slab model of the antipolar orthorhombic Pbca HfO2 (201) surface (free-standing, 8 cation layers), orientation given for a 10.0 × 5.2 × 5.0 Å bulk cell, each surface carrying 6 adsorbed H2O per 74 Å² / r2SCAN+rVV10 (remark: not checked against measurements) / cation interlayer relaxation Δd_1,2 vs. bulk (counted from the surface inward, top and bottom averaged) -6.0 % / cation interlayer relaxation Δd_2,3 vs. bulk (counted from the surface inward, top and bottom averaged) 2.6 % / cation interlayer relaxation Δd_3,4 vs. bulk (counted from the surface inward, top and bottom averaged) -0.7 % / cation interlayer relaxation Δd_4,5 vs. bulk (counted from the surface inward, top and bottom averaged) 0.7 %
a free-standing (-111) film of 5 cation layers cut from monoclinic (P21/c) Hf0.5Zr0.5O2, Hf and Zr in alternate planes, at -3% biaxial strain, bare / r2SCAN+rVV10 (remark: this method missed its lab check) / cation layer 1–2 spacing change vs. bulk (layer 1 on the higher-E_vac side) 1.5 % / cation layer 2–3 spacing change vs. bulk (layer 1 on the higher-E_vac side) 1.6 % / cation layer 3–4 spacing change vs. bulk (layer 1 on the higher-E_vac side) 1.7 % / cation layer 4–5 spacing change vs. bulk (layer 1 on the higher-E_vac side) 1.5 %
a free-standing (011) film of 8 cation layers cut from polar orthorhombic (Pca21) ZrO2, polar axis c, with 3 × (O added as a peroxide) on each face per 38 Å² cell / r2SCAN+rVV10 (remark: not checked against measurements) / cation interlayer relaxation Δd_1,2 vs. bulk (counted from the P+ surface) -11.3 % / cation interlayer relaxation Δd_2,3 vs. bulk (counted from the P+ surface) 7.5 % / cation interlayer relaxation Δd_3,4 vs. bulk (counted from the P+ surface) -3.2 % / cation interlayer relaxation Δd_4,5 vs. bulk (counted from the P+ surface) 3.7 % / cation interlayer relaxation Δd_5,6 vs. bulk (counted from the P+ surface) -2.0 %
free-standing rutile (P42/mnm) GeO2(101) slab with 6 cation layers, 2 × (NH in place of O) per 46 Å² on each face, 2×1 supercell / r2SCAN+rVV10 (remark: not checked against measurements) / cation interlayer relaxation Δd_1,2 vs. bulk (counted from the surface inward, top and bottom averaged) 4.2 % / cation interlayer relaxation Δd_2,3 vs. bulk (counted from the surface inward, top and bottom averaged) 0.4 % / cation interlayer relaxation Δd_3,4 vs. bulk (counted from the surface inward, top and bottom averaged) 0.0 %